DFT results

gas-phase DEA channel (InH3)2 + e⁻ → InH3⁻ + InH3 by CCSD(T)//ωB97X-D3(BJ) (remark: not checked against measurements) => 0 K thermochemical threshold energy 0.39 eV
gas-phase dissociative electron attachment e⁻ + SnMe2I → SnMe2 + I⁻ by r2SCAN-D4//ωB97X-D3(BJ) (remark: not checked against measurements) => 0 K thermochemical threshold energy -0.98 eV
the gas-phase ion-pair formation e⁻ + nPrNH2 → NH2CH2CH2⁺ (rearranged) + CH3⁻ + e⁻, parent molecule: propylamine by r2SCAN-D4//ωB97X-D3(BJ) (remark: not checked against measurements) => 0 K thermochemical threshold energy 8.89 eV
gas-phase ion-pair formation e⁻ + ZrCl3(OPh) → ZrCl2(OPh)⁺ + Cl⁻ + e⁻ by PBE0-D3(BJ)//ωB97X-D3(BJ) (remark: not checked against measurements) => 0 K thermochemical threshold energy 8.51 eV
reaction SbHBr(g) + e⁻ → SbBr(g) + H⁻(g) by ωB97M-V//ωB97X-D3(BJ) (remark: not checked against measurements) => 0 K thermochemical threshold energy 1.75 eV
ion-pair production in the gas phase (e + BCl2(OH2) → H2O⁺ + BCl2⁻ + e) by B2GP-PLYP-D3(BJ)//ωB97X-D3(BJ) (remark: not checked against measurements) => 0 K thermochemical threshold energy 11.52 eV
reaction AlH3(CO)(g) + e⁻ → AlH3⁻(g) + CO(g) by r2SCAN-D4//ωB97X-D3(BJ) (remark: not checked against measurements) => 0 K thermochemical threshold energy 0.00 eV
ion-pair production in the gas phase (e + Ni(CO)2(NH3) → NH3⁺ + Ni(CO)2⁻ + e) by CCSD(T)//ωB97X-D3(BJ) (remark: not checked against measurements; spin-contaminated) => 0 K thermochemical threshold energy 10.83 eV
the gas-phase dissociative electron attachment e⁻ + Ru(allyl)(CO)2 → Ru(CO)2⁻ + allyl by B2GP-PLYP-D3(BJ)//ωB97X-D3(BJ) (remark: not checked against measurements) => 0 K thermochemical threshold energy 1.71 eV
gas-phase electron–TeOF collision process yielding the TeO⁺ fragment ion, a neutral F atom and 2 free electrons by r2SCAN-D4//ωB97X-D3(BJ) (remark: not checked against measurements) => 0 K thermochemical threshold energy 13.16 eV
the gas-phase dissociative ionization e⁻ + PH(NH2) → PH + NH2⁺ + 2 e⁻ by B2GP-PLYP-D3(BJ)//ωB97X-D3(BJ) (remark: not checked against measurements; a structure keeps a stray imaginary mode) => 0 K thermochemical threshold energy 14.32 eV
C2H4⁺ + Mo + 2e⁻ fragmentation channel of gas-phase Mo(C2H4) under electron ionization by r2SCAN-D4//ωB97X-D3(BJ) (remark: not checked against measurements) => 0 K thermochemical threshold energy 11.05 eV
gas-phase dissociative ionization e⁻ + triaz → CH3CHNNNCH(CH3)2⁺ + CH3 + 2 e⁻, parent molecule: the neutral radical of the 1,3-diisopropyltriazenido ligand by B2GP-PLYP-D3(BJ)//ωB97X-D3(BJ) (remark: not checked against measurements) => 0 K thermochemical threshold energy 8.94 eV
electron-induced loss of a singly charged chlorine cation from gas-phase GeFCl leaving neutral GeF and 2 free electrons by B2GP-PLYP-D3(BJ)//ωB97X-D3(BJ) (remark: not checked against measurements) => 0 K thermochemical threshold energy 17.08 eV
the gas-phase dissociative ionization e⁻ + FeI(CO)4 → Fe(CO)4⁺ + I + 2 e⁻ by r2SCAN-D4//ωB97X-D3(BJ) (remark: not checked against measurements; a ground state's spin is unsure) => 0 K thermochemical threshold energy 9.93 eV
dissociative electron ionisation of an isolated HF molecule into F⁺, neutral H and 2 outgoing electrons by ωB97M-V//ωB97X-D3(BJ) (remark: not checked against measurements) => 0 K thermochemical threshold energy 23.18 eV
gas-phase dissociative ionization e⁻ + Re(O)Me → ReO⁺ + CH3 + 2 e⁻ by ωB97M-V//ωB97X-D3(BJ) (remark: not checked against measurements; a ground state's spin is unsure) => 0 K thermochemical threshold energy 11.93 eV
gas-phase dissociative electron attachment e⁻ + ZrCl(OMe)2 → Zr(OMe)2⁻ + Cl by CCSD(T)//ωB97X-D3(BJ) (remark: not checked against measurements) => 0 K thermochemical threshold energy 4.73 eV
reaction MoO(NH2)2(g) + e⁻ → MoO(NH2)⁻(g) + NH2(g) by r2SCAN-D4//ωB97X-D3(BJ) (remark: not checked against measurements; a ground state's spin is unsure) => 0 K thermochemical threshold energy 2.76 eV
gas-phase dissociative electron attachment e⁻ + MoCpMe(CO) → MoMe(CO)⁻ + Cp by ωB97M-V//ωB97X-D3(BJ) (remark: not checked against measurements; a ground state's spin is unsure) => 0 K thermochemical threshold energy 3.09 eV
reaction C2H5F(g) + e⁻ → C2H5⁻(g) + F(g), parent molecule: fluoroethane by r2SCAN-D4//ωB97X-D3(BJ) (remark: not checked against measurements) => 0 K thermochemical threshold energy 5.07 eV
gas-phase EI fragmentation pathway NiCl(NH2) + e⁻ → [NiCl]⁺ + NH2 + 2e⁻ by CCSD(T)//ωB97X-D3(BJ) (remark: not checked against measurements) => 0 K thermochemical threshold energy 12.46 eV
gas-phase dissociative ionization e⁻ + c-C2H4O → C2H3O⁺ (SMILES [CH]1CO1) + H + 2 e⁻, parent molecule: ethylene oxide by ωB97M-V//ωB97X-D3(BJ) => 0 K thermochemical threshold energy 11.90 eV
gas-phase ion-pair process e⁻ + Y(OH)3 → Y(OH)2⁺ + OH⁻ + e⁻ by B2GP-PLYP-D3(BJ)//ωB97X-D3(BJ) (remark: not checked against measurements) => 0 K thermochemical threshold energy 9.22 eV
ion-pair production in the gas phase (e + Pt(C2H4)(CO)2 → CO⁺ + Pt(C2H4)(CO)⁻ + e) by r2SCAN-D4//ωB97X-D3(BJ) (remark: not checked against measurements) => 0 K thermochemical threshold energy 14.56 eV
gas-phase electron–GeH2(OH)2 collision process yielding the GeH(OH)2⁺ fragment ion, a neutral H atom and 2 free electrons by ωB97M-V//ωB97X-D3(BJ) (remark: not checked against measurements) => 0 K thermochemical threshold energy 10.91 eV
electron-induced heterolytic cleavage SiH3Br → SiH2Br⁺ + H⁻ in the gas phase by r2SCAN-D4//ωB97X-D3(BJ) (remark: not checked against measurements) => 0 K thermochemical threshold energy 10.92 eV
reaction ZrClBr3(g) + e⁻ → ZrClBr2(g) + Br⁻(g) by B2GP-PLYP-D3(BJ)//ωB97X-D3(BJ) (remark: not checked against measurements) => 0 K thermochemical threshold energy 1.09 eV
gas-phase electron–WOBr3 collision process yielding the WBr3⁺ fragment ion, a neutral O atom and 2 free electrons by B2GP-PLYP-D3(BJ)//ωB97X-D3(BJ) (remark: not checked against measurements; a ground state's spin is unsure) => 0 K thermochemical threshold energy 15.17 eV
the gas-phase dissociative ionization e⁻ + SiFClBr2 → SiClBr2⁺ + F + 2 e⁻ by ωB97M-V//ωB97X-D3(BJ) (remark: not checked against measurements) => 0 K thermochemical threshold energy 14.10 eV
the gas-phase dissociative electron attachment e⁻ + MoO(NMe2) → MoO + NMe2⁻ by r2SCAN-D4//ωB97X-D3(BJ) (remark: not checked against measurements) => 0 K thermochemical threshold energy 3.10 eV
reaction InCl(OH)2(g) + e⁻ → InCl(OH)⁻(g) + OH(g) by B2GP-PLYP-D3(BJ)//ωB97X-D3(BJ) (remark: not checked against measurements) => 0 K thermochemical threshold energy 0.50 eV